Computed values

* zirconium iridium silicide (Zr15IrSi16) in C2, isolated Ir solute atom: r²SCAN (remark: with the Ir on Si) impurity solution enthalpy -0.87 eV, dopant solution energy at the solubility limit 0.77 eV, ΔV per solute atom 6.6 Å³, binding energy E_bind between a dopant atom and a vacancy -0.50 eV
* scandium iridium carbide (Sc15IrC8) in P3m1, isolated Ir solute atom: r²SCAN (remark: with the Ir on C) impurity solution enthalpy -0.34 eV, dopant solution energy at the solubility limit 2.27 eV, ΔV per solute atom 10.7 Å³, binding energy E_bind between a dopant atom and a vacancy 0.11 eV
* tungsten cadmium boride (W5CdB18) in P3m1, isolated Cd solute atom: r²SCAN (remark: with the Cd on B) impurity solution enthalpy 4.93 eV, dopant solution energy at the solubility limit 4.93 eV, ΔV per solute atom 7.4 Å³, binding energy E_bind between a dopant atom and a vacancy 1.94 eV
* hafnium vanadium germanide (Hf24VGe15) in Imm2, isolated V solute atom: r²SCAN (remark: with the V on Hf) impurity solution enthalpy 0.02 eV, dopant solution energy at the solubility limit 0.56 eV, ΔV per solute atom -6.2 Å³, binding energy E_bind between a dopant atom and a vacancy 0.23 eV